Calculated properties

1. Ti3CrC4 in No. 166: SevenNet-0 (machine-learned potential) elastic constant C44 171.4 GPa, Poisson's ratio (Hill average) 0.293, longitudinal speed of sound in a polycrystal 9.470 km/s, transverse speed of sound in a polycrystal 5.128 km/s, elastic Debye temperature 799.2 K
2. Sr2CuGe in R3m: PBEsol (remark: doubtful: differences from other cells or methods may come from unequal k-meshes, smearings or other settings) elastic constant C44 4.02 GPa
3. HfPdNiAl in No. 187: PET-OMat-S (machine-learned potential) elastic constant C44 52.44 GPa, Poisson's ratio (Hill average) 0.331, longitudinal speed of sound in a polycrystal 4.833 km/s, transverse speed of sound in a polycrystal 2.431 km/s, elastic Debye temperature 323.4 K
4. Sr3Al3Si2VO14 in No. 150: CHGNet 0.3.0+D3(BJ) (machine-learned potential) elastic constant C44 47.64 GPa, Poisson's ratio (Hill average) 0.319, longitudinal speed of sound in a polycrystal 6.213 km/s, transverse speed of sound in a polycrystal 3.200 km/s, elastic Debye temperature 460.7 K
5. Mg2Hg4SSe5 in No. 156: PET-MAD-S 1.6+D3(BJ) (machine-learned potential) elastic constant C44 12.81 GPa, Poisson's ratio (Hill average) 0.366, longitudinal speed of sound in a polycrystal 3.290 km/s, transverse speed of sound in a polycrystal 1.510 km/s, elastic Debye temperature 167.7 K
6. MgCdY6In4 in P4/mmm: MACE-MPA-0 (machine-learned potential) elastic constant C44 40.29 GPa, Poisson's ratio (Hill average) 0.312, longitudinal speed of sound in a polycrystal 3.884 km/s, transverse speed of sound in a polycrystal 2.032 km/s, elastic Debye temperature 226.0 K
7. W2CrMn in Fm-3m, on the lattice of V2CrMn: SOGGA11 elastic constant C44 134.0 GPa, largest spin moment on one atom 0.000 μB, Poisson's ratio (Hill average) 0.333, longitudinal speed of sound in a polycrystal 5.963 km/s, transverse speed of sound in a polycrystal 2.983 km/s, elastic Debye temperature 426.0 K
8. KScO2 in No. 194, at 10 gigapascals: PET-OMat-S (machine-learned potential) elastic constant C44 59.86 GPa, Poisson's ratio (Hill average) 0.270, longitudinal speed of sound in a polycrystal 8.002 km/s, transverse speed of sound in a polycrystal 4.494 km/s, elastic Debye temperature 634.9 K
9. Fe4Al3 in I4/mmm: EAM (force field) (remark: doubtful: it relaxed to a cell whose proportions differ from the given one's by over 8%) elastic constant C44 58.78 GPa, Poisson's ratio (Hill average) 0.318, longitudinal speed of sound in a polycrystal 5.366 km/s, transverse speed of sound in a polycrystal 2.770 km/s, elastic Debye temperature 389.9 K
10. Ag7Pt2 in I4/mmm: EAM (force field) elastic constant C44 48.93 GPa, Poisson's ratio (Hill average) 0.353, longitudinal speed of sound in a polycrystal 3.623 km/s, transverse speed of sound in a polycrystal 1.727 km/s, elastic Debye temperature 228.3 K
11. BaHfSe3 in No. 140: PET-MAD-S 1.6 (machine-learned potential) elastic constant C44 23.67 GPa, Poisson's ratio (Hill average) 0.292, longitudinal speed of sound in a polycrystal 4.012 km/s, transverse speed of sound in a polycrystal 2.174 km/s, elastic Debye temperature 238.0 K
12. Ge4Sn3Se2Te5 in No. 160: PET-OMat-S (machine-learned potential) elastic constant C44 13.56 GPa, Poisson's ratio (Hill average) 0.300, longitudinal speed of sound in a polycrystal 2.847 km/s, transverse speed of sound in a polycrystal 1.520 km/s, elastic Debye temperature 164.3 K
13. Fe4CuPd2Ni in No. 123: EAM (force field) elastic constant C44 73.90 GPa, Poisson's ratio (Hill average) 0.360, longitudinal speed of sound in a polycrystal 4.671 km/s, transverse speed of sound in a polycrystal 2.183 km/s, elastic Debye temperature 314.6 K
14. Ba2TiNbO6 in No. 123: MACE-MPA-0 (machine-learned potential) elastic constant C44 85.17 GPa, Poisson's ratio (Hill average) 0.266, longitudinal speed of sound in a polycrystal 6.679 km/s, transverse speed of sound in a polycrystal 3.771 km/s, elastic Debye temperature 520.7 K
15. Au3Cu2 in R-3m: SevenNet-l3i5 (machine-learned potential) elastic constant C44 17.52 GPa, Poisson's ratio (Hill average) 0.433, longitudinal speed of sound in a polycrystal 3.246 km/s, transverse speed of sound in a polycrystal 1.118 km/s, elastic Debye temperature 150.5 K
16. Al3NO7 in No. 160: MACE-MPA-0 (machine-learned potential) elastic constant C44 55.94 GPa, Poisson's ratio (Hill average) 0.281, longitudinal speed of sound in a polycrystal 8.128 km/s, transverse speed of sound in a polycrystal 4.490 km/s, elastic Debye temperature 676.2 K